crystal; symmetry; case; functional; remark; result
hexagonal La2O3; P-3m1; Si on La's site next to interstitial H, charge -2, atom: Si with 3 O at 1.71 to 1.81 Å and 1 La at 3.22 Å, part of the defect; DFT-r2SCAN; -; ground-state Bader charge of Si 1.77 e
chlorine-passivated Si0.5Ge0.5(100)-2×1 surface (one Cl on each dimer atom); -; "surface Si atom (bonded to Cl and Ge, and to 2 O of the adsorbate; 1.2 Å below the adsorbate-free surface's top heavy atom) beside reacted O3 (split into 2 × O (on Si) and O (on Ge and Si)), adsorption density 0.82 nm⁻²"; r²SCAN on r²SCAN+rVV10 geometries; "one random arrangement of the alloy; other products may be lower"; "Bader charge on Si in the ground state 2.53 e; QTAIM charge of Si in the presence of the core hole, including the hole's charge 2.19 e"
bare monoclinic-phase HfO2 (001) substrate; -; Si atom (bonded to 3 C and Cl) of intact adsorbed SiMe3Cl, adsorption density 0.95 nm⁻²; r²SCAN on r²SCAN+rVV10 geometries; "the surface is metastable, as it has a lower form; at best metastable, as a reacted form is lower; a bond of the surface opens"; "Bader charge on Si in the ground state 2.77 e; QTAIM charge of Si in the presence of the core hole, including the hole's charge 1.84 e; change in adsorbate Bader electron population from the ground state to the core-hole state (overestimates electron transfer) 0.12"
cubic gold; #225; vacancy-assisted Si migration, Au-site substitutional–vacancy pair, vacancy also on the Au site; DFT-r2SCAN; -; "Q_Bader(Si), lowest-energy state 1.02 e; magnetic moment of Si in the lowest-energy state 0 μB; relaxation volume Ω_rel of the lowest-energy state -4.4 Å3; closest Si-Au contact in the lowest-energy structure 2.48 Å"
α-cristobalite SiO2(101) surface with 4.9 single silanol groups per nm²; -; "Si atom (in C8H23OSb2Si2; bonded to 3 C and Sb; one of 2 alike) of the adsorbed product of the step O-Sb(OEt)2* + Sb(SiMe3)3 → O-Sb(OEt)(Sb(SiMe3)2)* + SiMe3(OEt) (earlier: Sb(OEt)3 binds at O-H and loses OEt as EtOH), adsorption density 0.61 nm⁻²"; r²SCAN on r²SCAN+rVV10 geometries; the product may have lower forms; "Bader charge on Si in the ground state 2.25 e; initial-state Si 2p3/2 CLS range over like atoms (max − min) 0.07 eV"
4H-SiC; P63mc; Al on Si's site next to Ti on Si's site, 4H polytype, charge -1, on the Si site with 4 C at 1.89 to 1.90 Å and the Si site with 4 C at 1.88 to 1.89 Å; DFT-r2SCAN; -; "mean Bader charge per atom for 2 Si atoms lying 3.4 Å from the defect center 2.73 e; mean Bader charge per atom for 4 Si atoms lying 4.1 Å from the defect center 2.73 e; Si Bader charge (one atom, 4.6 Å from the defect center) 2.73 e"
Si(100)-(2×1):F with F–Si–Si–F dimers; -; "surface Si atom (bonded to 3 Si, and to N of the adsorbate; 1.4 Å below the adsorbate-free surface's top heavy atom) beside reacted Ta(NMe2)5 (split into C8H24FN4Ta (with F from the slab, with no bond to the surface) and C2H6N (on Si)), adsorption density 0.85 nm⁻²"; r²SCAN on r²SCAN+rVV10 geometries; other products may be lower; Bader charge on Si in the ground state 1.06 e
bare Pnma-NiSi(010) (shortest cell edge along b); -; "surface Si atom (bonded to 4 Ni and Si, and to N of the adsorbate; 0.1 Å above the adsorbate-free surface's top heavy atom; one of 2 alike) beside intact adsorbed Hf(NEtMe)4, adsorption density 0.44 nm⁻²"; r²SCAN on r²SCAN+rVV10 geometries; "the thin slab distorts; the surface is metastable, as it has a lower form"; "Bader charge on Si in the ground state 0.76 e; QTAIM charge of Si in the presence of the core hole, including the hole's charge 0.02 e; initial-state Si 2p3/2 CLS range over like atoms (max − min) 0.07 eV"
bare Cu2O(111); -; "Si atom (in ClH2Si; bonded to 2 H and Cl, and to O of the surface) of reacted SiH2Cl2 (split into ClH2Si (on Cu and O) and Cl (on Cu)), coverage 0.81 per nm²"; r²SCAN on r²SCAN+rVV10 geometries; "another termination may be more stable; the surface is metastable, as it has a lower form; includes a rearrangement of the slab; other products may be lower"; Bader charge on Si in the ground state 2.79 e
clean Ta(110) surface; -; "Si atom (in SiH3; bonded to 3 H, and to 3 Ta of the surface) of the adsorbed product of the step SiH4 → SiH3* + H*, adsorption density 0.81 nm⁻²"; r²SCAN on r²SCAN+rVV10 geometries; the product may have lower forms; "Bader charge on Si in the ground state 1.08 e; QTAIM charge of Si in the presence of the core hole, including the hole's charge 0.15 e; change in adsorbate Bader electron population from the ground state to the core-hole state (overestimates electron transfer) 1.02"
amorphous Si3N4 slab with 4.3 F/nm² and 4.3 NH/nm² on its surface; -; "surface Si atom (bonded to 4 N, and to O of the adsorbate; 1.6 Å below the adsorbate-free surface's top heavy atom) beside intact adsorbed EtOH, adsorption density 0.86 nm⁻²"; r²SCAN on r²SCAN+rVV10 geometries; "one small patch, and a learned potential made the glass; the surface is metastable, as it has a lower form"; "Bader charge on Si in the ground state 3.08 e; QTAIM charge of Si in the presence of the core hole, including the hole's charge 2.92 e"